Computed values

Cs3RbK2P2 (P3m1) was studied in HSE06 hybrid DFT, where its density equals 3.123 g/cm³, its mean distance to the nearest neighbour equals 3.538 Å, its lattice constant a equals 5.827 Å, its lattice constant c equals 11.29 Å and its mean distance from the P site to its 11 nearest neighbours equals 3.703 Å.
Within GGA-PBEsol, CdAl2O4 (Imma, no. 74) (under biaxial strain of +4.5% in the (001) plane) is found to have a hole mass (harmonic mean over directions) of 1.085 m_e, an energy relative to the unstrained cell of 29.93 meV/atom and a mean in-plane stress, positive in tension of 9.355 GPa.
RuPdGe2Si2 (R-3m, no. 166) was studied in MACE-MPA-0 (machine-learned potential), where its volume equals 16.8 Å³ per atom.
Within HSE06 hybrid DFT, MnZrO3 (R3c, no. 161) (under biaxial strain of +1.5% in the (0001) plane) is found to have a net magnetic moment of 0.00 μB per atom.
ordered Sr0.8Ca0.2O (I4/m, no. 87) was studied in rigid-ion Morse (force field), where its volume equals 16.3 Å³ per atom.
Within r2SCAN meta-GGA, ordered In0.5Ga0.5Sb (P4/mmm, no. 123) (uniaxial strain ε = +3% along [110]) is found to have a lattice constant a of 4.236 Å, a density of 6.687 g/cm³ and a longest distance from Sb to its first shell of neighbours of 3.050 Å.
Within mBJ, ordered CsMg0.5Cd0.5Sb0.75As0.25 (Fmm2, no. 42) (at a pressure of 2 GPa) is found to have a computed band gap of 0.93 eV.
Within GGA-PBEsol, HgMg2Te3 (Imm2, no. 44) (remark: without LO-TO splitting) is found to have a highest zone-center phonon frequency of 251 cm⁻¹.